| Crystal | Symmetry | Case | Functional | Atomic volume [Å^3/atom] |
|---|---|---|---|---|
| GaAl3P3Sb | P3m1 | - | PBEsol | 22.3 |
| tetragonal SrNiRuGe2 | I-4m2, no. 119 | +1.5% isotropic strain within the (001) plane | PBEsol | 18.2 |